## RbScTe₂ (R3̄m)
r2SCAN meta-GGA results
E_rel (chalcopyrite): 157 meV per atom